At the LAK on r2SCAN geometries level, an In atom (neighbours O at 2.13, 2.17, 2.18, 2.25, 2.32 and 2.50 Å; nearest metal Zn at 3.06 Å; 4.35 Å from the defect) at an O vacancy (charge +1; the missing O was bonded to 1 In, 1 Ga and 2 Zn; nearest metals Zn at 1.6 Å, Ga at 1.9 Å, Zn at 2.3 Å, In at 3.0 Å and Ga at 3.2 Å) in amorphous InGaZnO4 (remark: a learned potential made the glass; the structure isn't a minimum in HSE06; this form is never the stable one in HSE06) shows a s-orbital spin population in the atom's PAW sphere of 0.002 electrons, a l = 1 projected spin population in the atom's PAW augmentation sphere of 0.000 electrons and an on-site d spin population (PAW sphere) of 0.000 electrons.